At the r²SCAN level, Zn$_{3}$Ga (P6$_{3}$/mmc) shows a shear elastic modulus of 5 GPa and a Young modulus of 15 GPa.
According to r²SCAN, V$_{6}$O$_{13}$ (C2/m) has an E$_{f}$ of -2.6 eV/atom. As measured, V6O13 (C2/m) has a formation enthalpy of -4420 kJ/mol, or -2.41 eV/atom (298 K).
According to HSE, Sc$_{2}$TiO$_{5}$ (P2$_{1}$/c) has a magnetization M of 0.0 μB per atom.
At the a fit to the RPA's screening (on r2SCAN's bands) level, CsAgHfSe$_{2}$S (P2$_{1}$/m) shows a range-separation parameter μ of 1.24 Å⁻¹.
At the a learned potential, on slabs that it relaxed and DFT didn't level, Ga$_{2}$GeO$_{5}$ (Pnnm) shows a Wulff-averaged surface energy from slabs optimized by a machine learning interatomic potential without DFT relaxation of 0.87 J/m2, a relative area of the predominant {hkl} family on the equilibrium crystal shape (ECS), from MLIP-optimized slabs without DFT reoptimization of 67 %, an equilibrium morphology flatness from MLFF-optimised slabs without DFT re-optimisation of 1.14, an equilibrium morphology elongation (slabs optimised with an ML potential, not with DFT) of 1.48 and a Wulff shape sphericity (MLIP-relaxed slabs, no DFT relaxation) of 0.84.
According to DD-r2SCANH with spin-orbit coupling, K$_{2}$NaInSb$_{2}$ (Ibam) has a DD-r2SCANH minimum direct gap minus fundamental gap of 0.03 eV.
According to r2SCAN+rVV10, the (100) surface of Rh2As (Fm-3m) has an E$_{surf}$ of 2.1 J/m2.
According to r2SCAN+rVV10, Tl$_{3}$AsTe$_{3}$ (P2$_{1}$3) has a compression modulus of 22 GPa.